Q: What does r2SCAN+rVV10 give for Pd<sub>3</sub>NbTe<sub>3</sub> (Pmmn, no. 59)?
A: The enthalpy of formation is -0.36 eV atom⁻¹.

Q: What does r2SCAN+rVV10 give for RuTiS<sub>3</sub> (Pm, no. 6)?
A: The enthalpy of formation is -1.15 eV atom⁻¹.